Calculated properties

Crystal	Space group	System	Method	Remark	Result	experiment
HfNb2C3	P-3m1	(10-10) surface, 5.5 Å film	PBEsol	-	work function 4.3 eV	-
IrB	-	(100) film, about 8 Å thick	TM	-	work function 5.1 eV	-
CaF2-type PtGa2	-	-	r2SCAN	-	lattice constant a 5.932 Å; density 10.65 g/cm³; mean distance to the nearest neighbour 2.569 Å; mean distance from Ga to its 4 nearest neighbours 2.569 Å	a = 5.923 Å (cubic)
La2Sc2Bi2P	I4/mmm	substitutional As on the Bi site, 1/10 substitution	PBEsol	-	substitution energy -0.2 eV	-
CuZnTe2(11-20) slab	P3m1	slab thickness = 8.3 Å	HSE06	doubtful: it includes the strain energy of another functional's geometry	surface energy 0.3 J/m2	-
Hf2Ti3VN6	Pm	substitutional O on the N site (next to 2 Hf, 2 Ti and 2 V), 1/12 substitution	PBEsol	doubtful	substitution energy -1.6 eV	-
Co2Ni7	P-31m	(11-20) surface, 8.5 Å film	EAM (force field)	-	surface energy 2.1 J/m2	-
SrMg6Zn4	P-6m2	neutral Zn vacancy (8-fold site), relative to the pure elements, supercell of 33 atoms	N12	doubtful: it includes the strain energy of another functional's geometry	defect formation energy 0.9 eV	-
Sr2Au4InGa3	P-4m2	-	vdW-DF-cx	-	density of states within about 0.4 eV of the Fermi level 0.437 states/eV per atom	-
Y4Sc3InN8	R3m	neutral Y vacancy (site 4 of 4), 48-atom cell	r²SCAN+rVV10	doubtful: the moment doesn't fit the electron count, so bands are partly filled on this k-mesh	theoretical widest gap near the Fermi level 0.998 eV; theoretical gap between filled and empty levels 0.000 eV	-
Ta4FeRh	P4/mcc	-	SevenNet-0 (machine-learned potential)	-	volume 16 Å³/atom	-
Ta8Pd	I4/mmm	(100) surface, 9.6 Å film	HSE06	-	work function 3.7 eV	-
Ca2Rh3Zn	R-3m	neutral Ca vacancy, 24-atom cell	BEEF-vdW	-	density of states within about 0.4 eV of the Fermi level 0.986 states/eV per atom	-
TlBi2Cl7	P-1	neutral Tl vacancy, 40-atom cell	LDA	-	net spin moment of the cell 1 μB; largest spin moment on one atom 0.333 μB	-
In2HfO5(001) slab	Cmcm	slab thickness = 5.4 Å	PBEsol	-	electron affinity 4.1 eV	-
SrIr2As2	I4/mmm	(100) surface, 8.1 Å film	r²SCAN+SOC	doubtful: it includes the strain energy of another functional's geometry	surface energy 0.9 J/m2	-
InGa5P6	Pmm2	-	PET-MAD-S 1.6 (machine-learned potential)	-	energy of formation -0.5 eV/atom	-
MgY3Ir3Zn2	Amm2	-	HSE06	-	density of states within about 0.2 eV of the Fermi level 0.406 states/eV per atom	-
Sc4FeBi(010) slab	C2/c	slab thickness = 12.4 Å	HSE06	-	work function 2.9 eV	-
RhCo3(311) slab	Pm-3m	slab thickness = 5.4 Å	BLYP	doubtful: it includes the strain energy of another functional's geometry	surface energy 1.8 J/m2	-
Hf2TaGe6	C222	-	r2SCAN	-	volume 17 Å³/atom	-
Pb6SSe2Te3	P1	substitutional Bi on the Te site (site 2 of 3), 1/6 substitution	r2SCAN	doubtful: it includes the strain energy of another functional's geometry	substitution energy 1.7 eV	-
Hf2Pd3Ag	P4mm	-	PET-OMat-S (machine-learned potential)	-	lowest optical phonon at the zone centre (negative if imaginary) 73.12 cm⁻¹	-
PdSe2	Pa-3	Hf substituting for Pd, 1 in 8	r²SCAN+SOC	-	density of states within about 0.4 eV of the Fermi level 0.603 states/eV per atom	-